Simulation summary

At the transition-state theory on ωB97M-V//r2SCAN+rVV10 level, the reaction O-H* + Ru(EtCp)2 → O-Ru(EtCp)* + EtCpH (Ru(EtCp)2 = bis(ethylcyclopentadienyl)ruthenium) at a full inhibitor layer of aniline (bound by aniline + OH* → C6H6N* + H2O; 2.3 per nm²), less one molecule per cell, on hydroxylated monoclinic ZrO2(-111) facet bearing 4.5 bridging OH groups per square nanometer (1.33 nm² periodic slab, gas held at 10 Pa) (remark: not checked against measurements; an unconfirmed saddle; the separated products may be too high; with estimated vibrations) shows a log₁₀ of the net reaction rate per surface site (s⁻¹) at 150 °C, side reactions ignored of -21.6, a log₁₀ of the net reaction rate per surface site (s⁻¹) at 250 °C, side reactions ignored of -17.0 and a log₁₀ of the net reaction rate per surface site (s⁻¹) at 350 °C, side reactions ignored of -14.5.

According to transition-state theory on optB88-vdW//r2SCAN+rVV10, the reaction [C4H10O3P]H* + HfCp(NMe2)3 → [C4H10O3P]Hf(C5H5)(NMe2)2* + HNMe2 (HfCp(NMe2)3 = (cyclopentadienyl)tris(dimethylamido)hafnium) at a full inhibitor layer of butylphosphonic acid (bound by BuPO3H2 → PC4H10O3* + ½ H2; 5.4 per nm²), less one molecule per cell, on pristine W(110) (1.48 nm² periodic slab, gas held at 10 Pa) (remark: not checked against measurements; a higher saddle may lie on the way; a product has no bond to the surface, and might desorb; an unconfirmed saddle; the reference layer relaxed to a lower form; the separated products may be too high; with estimated vibrations) has a log₁₀ of the net reaction rate per surface site (s⁻¹) at 150 °C, side reactions ignored of -13.1, a log₁₀ of the net reaction rate per surface site (s⁻¹) at 250 °C, side reactions ignored of -12.0 and a log₁₀ of the net reaction rate per surface site (s⁻¹) at 350 °C, side reactions ignored of -11.2.

At the transition-state theory on ωB97M-V//r2SCAN+rVV10 level, the reaction N-H* + MoO2Cl2 → N-MoO2Cl* + HCl at a full inhibitor layer of methanesulfonic acid (bound by MeSO3H + NH2* → CH3SO3* + NH3; 3.4 per nm²) on NH2/NH-terminated amorphous Si3N4 (4.3 NH2/nm², 4.3 NH/nm²) (1.16 nm² periodic slab, gas held at 10 Pa) (remark: not checked against measurements; its edge-sharing tetrahedra may be unusually reactive; one patch of a glass that a learned potential made; the slab has a lower form; with estimated vibrations) shows a log₁₀ of the net reaction rate per surface site (s⁻¹) at 250 °C, side reactions ignored of -9.4, a log₁₀ of the net reaction rate per surface site (s⁻¹) at 400 °C, side reactions ignored of -7.5 and a log₁₀ of the net reaction rate per surface site (s⁻¹) at 550 °C, side reactions ignored of -6.2.

According to transition-state theory on r2SCAN+rVV10, the reaction [C4H9N]H* + RuO4 → [C4H9N]ORuO2(OH)* at a full inhibitor layer of butylamine (bound by BuNH2 → C4H10N* + ½ H2; 6.1 per nm²) on pristine Cu(111) (1.48 nm² periodic slab, gas held at 10 Pa) (remark: not checked against measurements; an unconfirmed saddle; the adsorbed precursor is ionized, so this holds only at about one per cell; with estimated vibrations) has a log₁₀ of the net reaction rate per surface site (s⁻¹) at 150 °C, side reactions ignored of -4.8, a log₁₀ of the net reaction rate per surface site (s⁻¹) at 250 °C, side reactions ignored of -3.8 and a log₁₀ of the net reaction rate per surface site (s⁻¹) at 350 °C, side reactions ignored of -3.2.

At the transition-state theory on rev-vdW-DF2//r2SCAN+rVV10 level, the reaction TiCl4 → TiCl4* (between the inhibitors) at a full inhibitor layer of bis(dimethylamino)dimethylsilane (bound by SiMe2(NMe2)2 → SiC6H17N2* + ½ H2; 1.9 per nm²) on pristine Ru(0001) (1.57 nm² periodic slab, gas held at 10 Pa) (remark: not checked against measurements; from a constrained structure, not a true saddle; other bonds change too; the adsorbed precursor is ionized, so this holds only at about one per cell; the inhibitors move aside, over an unknown barrier; the top may be a constrained point on the way into the layer; with estimated vibrations) shows a log₁₀ of the net reaction rate per surface site (s⁻¹) at 150 °C, side reactions ignored of 4.0, a log₁₀ of the net reaction rate per surface site (s⁻¹) at 250 °C, side reactions ignored of 3.5 and a log₁₀ of the net reaction rate per surface site (s⁻¹) at 350 °C, side reactions ignored of 2.0.

According to transition-state theory on HSE06-D3(BJ)//r2SCAN+rVV10, the reaction Ru(EtCp)* + H2 → RuH* + EtCpH on amorphous SiO2 with 4.1 OH per nm², carrying the product of O-H* + Ru(EtCp)(dmpd) → O-Ru(EtCp)* + Hdmpd (1.45 nm² periodic slab, gas held at 10 Pa) (remark: not checked against measurements; a structure isn't fully relaxed; one patch of a glass that a learned potential made; the precursor's own reaction is doubtful; the product can fall back, so it assumes a further step that takes 1 s; the reference surface isn't in its lowest form; the reference surface relaxed to a lower form; the saddle may be that of another motion; the slab has a lower form; with estimated vibrations) has a log₁₀ of the net reaction rate per surface site (s⁻¹) at 150 °C, side reactions ignored of -12.7, a log₁₀ of the net reaction rate per surface site (s⁻¹) at 250 °C, side reactions ignored of -12.3, a log₁₀ of the net reaction rate per surface site (s⁻¹) at 350 °C, side reactions ignored of -12.2 and a log₁₀ of the net reaction rate per surface site (s⁻¹) at 450 °C, side reactions ignored of -12.2.

According to transition-state theory on rev-vdW-DF2//r2SCAN+rVV10, the reaction [C4H9S]* + Ru(EtCp)(dmpd) → dmpd* + [C4H9S]Ru(EtCp) (Ru(EtCp)(dmpd) = (2,4-dimethylpentadienyl)(ethylcyclopentadienyl)ruthenium) at a full inhibitor layer of butanethiol (bound by BuSH → C4H9S* + ½ H2; 5.6 per nm²) on pristine (100) surface of TiN (1.78 nm² periodic slab, gas held at 10 Pa) (remark: not checked against measurements; from a constrained structure, not a true saddle; the final products' energy is unknown; the reference layer relaxed to a lower form; with estimated vibrations) has a log₁₀ of the net reaction rate per surface site (s⁻¹) at 150 °C, side reactions ignored of -100.3, a log₁₀ of the net reaction rate per surface site (s⁻¹) at 250 °C, side reactions ignored of -81.3 and a log₁₀ of the net reaction rate per surface site (s⁻¹) at 350 °C, side reactions ignored of -68.4.

At the transition-state theory on r2SCAN+rVV10 level, the reaction O-H* + AsH3 → O-AsH2* + H2 on OH-terminated amorphous Al2O3 (7.2 OH nm⁻²) (1.11 nm² periodic slab, gas held at 10 Pa) (remark: this method missed its lab check on sticking probabilities; a lower path may exist; a product has no bond to the surface, and might desorb; includes a surface proton's move; one patch of a glass that a learned potential made; the slab has a lower form) shows a log₁₀ of the net reaction rate per surface site (s⁻¹) at 150 °C, side reactions ignored of -17.7, a log₁₀ of the net reaction rate per surface site (s⁻¹) at 250 °C, side reactions ignored of -14.3, a log₁₀ of the net reaction rate per surface site (s⁻¹) at 350 °C, side reactions ignored of -11.9 and a log₁₀ of the net reaction rate per surface site (s⁻¹) at 450 °C, side reactions ignored of -10.2.

At the transition-state theory on optB88-vdW//r2SCAN+rVV10 level, the reaction Ru(EtCp)2 → Ru(EtCp)* + EtCp* (Ru(EtCp)2 = bis(ethylcyclopentadienyl)ruthenium) at a full inhibitor layer of ethanol (bound by EtOH → C2H5O* + ½ H2; 5.9 per nm²), less one molecule per cell, on pristine Mo(110) (1.54 nm² periodic slab, gas held at 10 Pa) (remark: not checked against measurements; a product has no bond to the surface, and might desorb; a spectator ligand has slipped on or left its metal; from a constrained structure, not a true saddle; the product can fall back, so it assumes a further step that takes 1 s; the reference layer relaxed to a lower form; the top may be a constrained point on the way into the layer; with estimated vibrations) shows a log₁₀ of the net reaction rate per surface site (s⁻¹) at 150 °C, side reactions ignored of -17.2, a log₁₀ of the net reaction rate per surface site (s⁻¹) at 250 °C, side reactions ignored of -16.6 and a log₁₀ of the net reaction rate per surface site (s⁻¹) at 350 °C, side reactions ignored of -16.2.

At the transition-state theory on optB88-vdW//r2SCAN+rVV10 level, the reaction O-H* + HfCp2Cl2 → O-Hf(C5H5)2Cl* + HCl (HfCp2Cl2 = dichlorobis(cyclopentadienyl)hafnium) at a full inhibitor layer of bis(dimethylamino)dimethylsilane (bound by SiMe2(NMe2)2 + H* → SiC4H12N* + C2H7N; 1.7 per nm²), less one molecule per cell, on OH-terminated amorphous HfO2 (6.7 OH nm⁻²) (1.19 nm² periodic slab, gas held at 10 Pa) (remark: not checked against measurements; from a constrained structure, not a true saddle; one patch of a glass that a learned potential made; with estimated vibrations) shows a log₁₀ of the net reaction rate per surface site (s⁻¹) at 150 °C, side reactions ignored of -3.4, a log₁₀ of the net reaction rate per surface site (s⁻¹) at 250 °C, side reactions ignored of -0.4 and a log₁₀ of the net reaction rate per surface site (s⁻¹) at 350 °C, side reactions ignored of 0.0.

According to transition-state theory on r2SCAN+rVV10, the reaction Ru(acac)2(CO)2 → Ru(acac)2(CO)* + CO* (with further changes of bonds; Ru(acac)2(CO)2 = bis(acetylacetonato)dicarbonylruthenium) on bare C54-TiSi2(001) (1.57 nm² cell, gas at 10 Pa) (remark: this method missed its lab check on sticking probabilities; a lower path may exist; a lower, reacted state exists; includes a rearrangement of the surface; other bonds change too; the adsorbed molecule has a nearly broken bond; the product can fall back, so it assumes a further step that takes 1 s; the slab has a lower form; with estimated vibrations) has a log₁₀ of the net reaction rate per surface site (s⁻¹) at 150 °C, side reactions ignored of -14.4, a log₁₀ of the net reaction rate per surface site (s⁻¹) at 250 °C, side reactions ignored of -11.0, a log₁₀ of the net reaction rate per surface site (s⁻¹) at 350 °C, side reactions ignored of -9.1 and a log₁₀ of the net reaction rate per surface site (s⁻¹) at 450 °C, side reactions ignored of -7.8.

According to transition-state theory on HSE06-D3(BJ)//r2SCAN+rVV10, the reaction [C2H3O2]* + Ru(tmm)(CO)3 → [C2H3O2]Ru(tmm)(CO)2* + CO (Ru(tmm)(CO)3 = tricarbonyl(trimethylenemethane)ruthenium) at a full inhibitor layer of acetic acid (bound by AcOH + OH* → C2H3O2* + H2O; 5.6 per nm²) on Cu native-oxide surrogate, Cu2O(100) with 5.6 bridging OH per square nanometer (1.43 nm² periodic slab, gas held at 10 Pa) (remark: not checked against measurements; an unconfirmed saddle; the separated products may be too high; with estimated vibrations) has a log₁₀ of the net reaction rate per surface site (s⁻¹) at 150 °C, side reactions ignored of -17.2, a log₁₀ of the net reaction rate per surface site (s⁻¹) at 250 °C, side reactions ignored of -14.2 and a log₁₀ of the net reaction rate per surface site (s⁻¹) at 350 °C, side reactions ignored of -12.1.

At the transition-state theory on rev-vdW-DF2//r2SCAN+rVV10 level, the reaction [C4H9O3P]H* + MoCl5 → [C4H9O3P]MoCl4* + HCl at a full inhibitor layer of butylphosphonic acid (bound by BuPO3H2 + OH* → PC4H10O3* + H2O; 4.7 per nm²) on amorphous Ta2O5 with 4.7 OH per nm² (1.27 nm² cell, gas at 10 Pa) (remark: not checked against measurements; an unconfirmed saddle; one patch of a glass that a learned potential made; the slab has a lower form; with estimated vibrations) shows a log₁₀ of the net reaction rate per surface site (s⁻¹) at 250 °C, side reactions ignored of -19.0, a log₁₀ of the net reaction rate per surface site (s⁻¹) at 400 °C, side reactions ignored of -14.7 and a log₁₀ of the net reaction rate per surface site (s⁻¹) at 550 °C, side reactions ignored of -12.0.